formula, symmetry, method, ΔE_mix vs. I-4 Ag2ZnSiSe4 and I-4 Ag2ZnSiS4 [meV atom⁻¹]
Ag2ZnSiSe2S2, C2, r2SCANh, 4.635